## amorphous HfO<sub>2</sub> with 6.7 F atoms/nm², surface Hf atom (bonded to 3 O, 4 F and H; 2.7 Å below the adsorbate-free surface's top heavy atom) beside intact adsorbed Si2H6, coverage 0.84 per nm²
r2SCAN on r2SCAN+rVV10 geometries results
remark: one small patch, and a learned potential made the glass; the surface is metastable, as it has a lower form
net Bader charge of the hafnium atom in the ground state: 2.68 e
atoms-in-molecules (AIM) charge on Hf with the core vacancy present and its charge counted: 2.84 e

## (101) facet of SiO<sub>2</sub> in the α-cristobalite phase capped with 4.9 NH<sub>2</sub> per nm², Al atom (in AlCl2; bonded to 2 Cl, and to 2 N of the surface) of the adsorbed product of the step N-H* + AlCl3 → N-AlCl2* + HCl, coverage 0.61 per nm²
r2SCAN ΔSCF on r2SCAN+rVV10 geometries results
remark: its lab check passed, but had no case like this; one of several forms of this termination; the surface is metastable, as it has a lower form; its calibration, in a metal, may not carry over; the product may have lower forms
binding energy E<sub>b</sub> of the aluminum 2p3/2 level with respect to the vacuum level of the surface without adsorbates (calibrated to one measured line): 78.97 eV

## Si (Fd-3m) with Mn on 3.12% of the Si sites (1.5×10²¹ cm⁻³), periodic array of neutral dopants, at the undoped r2SCAN lattice, site symmetry -43m
r2SCAN results
remark: not checked against measurements
mean NN distance d<sub>NN</sub> of Mn: 2.419 Å
Mn offset from the regular lattice position: 0.00 Å
magnetic moment per impurity atom: 3 Bohr magnetons
average first-shell distance around the replaced atom in the undoped lattice: 2.357 Å

## F on O's site in amorphous Ga-Zn oxide (Ga:Zn = 1:1), at an O site originally bonded to Ga at 1.80 Å, Ga at 1.83 Å, Zn at 1.95 Å
DD-PBE0 results
remark: a learned potential made the glass; not checked against measurements; one site in one model
Fermi level, counted upwards from the conduction band minimum, at which the ion takes two electrons and parts into a neutral O vacancy and a distant ion (charge +1): -0.39 eV

## bare Ge(100), with buckled dimers (p(2×2)), C atom (bonded to H, N and C; C-N 1.34 Å, C-C 1.41 Å) of intact adsorbed pyrrole, coverage 0.78 per nm²
r2SCAN on r2SCAN+rVV10 geometries results
remark: less sure, as electrons probably drifted into a level that the hole pulls down
atoms-in-molecules (AIM) charge on C with the core vacancy present and its charge counted: -0.75 e
number of electrons gained by the adsorbate on core-hole formation from Bader analysis, which overestimates the charge transfer: 0.39

## OH-terminated m-ZrO<sub>2</sub>(-111) (4.5 bridging OH nm⁻²), surface Zr atom (bonded to 6 O; 1.8 Å below the adsorbate-free surface's top heavy atom) beside reacted Hf(NEt2)4 (turned into C16H41HfN4 (with H from the slab, on O)), coverage 0.56 per nm²
HSE06 ΔSCF on r2SCAN+rVV10 geometries results
remark: its lab check passed, but had no case like this; its calibration, in a metal, may not carry over; other products may be lower; less sure for a transition metal in a compound
binding energy E<sub>b</sub> of the zirconium 3d5/2 level with respect to the vacuum level of the surface without adsorbates (calibrated to one measured line): 186.22 eV

## amorphous In-Ga-Zn oxide (In:Ga:Zn = 3:1:1), O atom (bonded to 3 In; to 3 In and 1 Ga without the defect; 2.88 Å from the defect) at an O vacancy holding two H (charge +2; as one H on metal and a hydroxyl; the missing O was bonded to 4 In; nearest metals In at 2.1 Å, In at 2.5 Å, In at 2.6 Å, In at 3.1 Å and In at 3.7 Å)
r2SCAN results
remark: such values missed their lab check; a learned potential made the glass
¹⁷O NMR quadrupolar coupling parameter C_Q: 4.90 MHz
EFG asymmetry parameter η: 0.36

## Au_4 supported on CH<sub>3</sub>-passivated Si(111), every top-layer Si atom capped by a single CH<sub>3</sub>, lowest form found, unreacted with the surface
r2SCAN+rVV10 results
remark: this method missed its lab check; may include a change of the surface itself; rests on an intact structure that is metastable against reacting with the surface
energy per metal atom referenced to the bulk phase of the metal: 1.82 eV
binding energy per atom relative to free atoms (positive = bound): 2.00 eV
energy to split into supported clusters of 2 and 2 atoms: 1.37 eV

## amorphous InGaZnO4 with 6.9 OH per nm², band of the bend of OH bonded to Ga and In (mixed with the Si-O stretch of OH bonded to Si; the lower in wavenumber of 2 such; one mode per cell) at the reacting site after the step O-SiH3* + H2O → O-SiH2(OH)* + H2 (earlier: SiH3(NiPr2) binds at O-H and loses NiPr2 as HNiPr2), 1.2 nm² cell
rev-vdW-DF2 results
remark: not checked against measurements; one small patch, and a learned potential made the glass; the product may have lower forms
I<sub>IR</sub> per cell (E ⊥ surface): 0.0 km/mol

## a-In-Ga-Mg-O (In:Ga:Mg = 1:1:1) containing an H_i defect, 154-atom sample no. 3
HSE06 + transition-state theory with r2SCAN prefactors results
remark: a learned potential made the glass; the activation energy is too high, to judge by measurements on In-Ga-Zn oxides
log10 D (cm²/s) at 100 °C, q = +1: -21.1
log10 D (cm²/s) at 200 °C, q = +1: -16.9
log10 D (cm²/s) at 300 °C, q = +1: -14.1
log10 D (cm²/s) at 400 °C, q = +1: -12.2

## lone Ge ad-atom directly on InAs(110), with no layer in between
rev-vdW-DF2 results
remark: not checked against measurements
E<sub>b</sub> of the adatom relative to the free atom (negative = bound): -2.626 eV

## CH3OH adsorbed on Rh(211) precovered with 1.7 (Cp) per nm², 1.78 nm² cell
optB88-vdW//rev-vdW-DF2 results
remark: the same calculation in rev-vdW-DF2 missed its lab check on clean surfaces; the search may have missed a lower arrangement of the layer
binding energy to the surface (negative if bound): -0.76 eV